Simulation summary

Formula  Space group  Functional  Result
Mg5Pd6Si  Cmmm  r2SCAN meta-GGA  density of states at the Fermi level 0.37 per eV per atom
NiPt3Al4  R3, no. 146  r2SCAN meta-GGA  average Ni Bader charge -0.98 e; average Pt Bader charge -2.46 e; average Al Bader charge 2.09 e
Sr2PtAmO6  P21/c  r2SCAN meta-GGA  V/N 13.9 Å3/atom
Nb2RuIr  P4/mmm, no. 123  r2SCAN meta-GGA  EFG Vzz (Nb) 1.36 ×10²¹ V/m²; EFG asymmetry (Nb) 0.50; abs(CQ) for Nb 10.5 MHz; position of the highest-frequency peak in the niobium NQR spectrum 1.72 MHz; EFG Vzz (Ru) 5.37 ×10²¹ V/m²; EFG asymmetry (Ru) 0.00
FePt3O8  P6_3mc, no. 186  r2SCAN meta-GGA  nearest-neighbour Fe–O distance 1.97 angstrom; nearest-neighbour Pt–O distance 1.99 angstrom
aluminium nitride  P4_2/mnm, no. 136  r2SCAN meta-GGA  energy separation between the two highest valence bands 0.06 eV
Na2HBO2  Cmcm  r2SCAN meta-GGA  energy separation between the two highest valence bands 0.14 eV
NiTa2F12  P-1, no. 2  r2SCAN+U+rVV10  elastic tensor component C24 1.2 GPa; elastic tensor component C25 -0.8 GPa; elastic tensor component C26 0.7 GPa; elastic tensor component C34 -1.5 GPa; elastic tensor component C35 -3.6 GPa; elastic tensor component C36 1.4 GPa
Pu2F5  C2/c  r2SCAN+U  V/N 14.7 Å3/atom
Ni3PdSi4  P2_1/m, no. 11  r2SCAN meta-GGA  formation energy per atom -0.46 eV/atom
A-site-ordered perovskite CaCu3Cr4O12  -  r2SCAN+U  nearest-neighbour Cu–O distance 1.86 angstrom; nearest-neighbour Cr–O distance 1.94 angstrom; nearest-neighbour Ca–O distance 2.57 angstrom
CaPbBr4  C2/m, no. 12  r2SCAN+rVV10  average Ca Bader charge 1.56 e; average Pb Bader charge 1.19 e; average Br Bader charge -0.69 e